Computed values

## MgGeN2 in R3m, +0.75% biaxial strain in the (0001) plane
PBEsol results
remark: doubtful
shortest bond length from Ge to its first coordination sphere: 1.761 Å
largest Ge–ligand distance in the first coordination shell: 1.761 Å